crystal, symmetry, method, remark, energy of mixing from La2Pd4Zn3Ge3 and La2Ni4Zn3Ge3 in the P6/mmm structure [meV/atom]
Zn₃Pd₃NiLa₂Ge₃, P3m1, r²SCAN, doubtful: it includes the strain energy of another functional's geometry, 10.32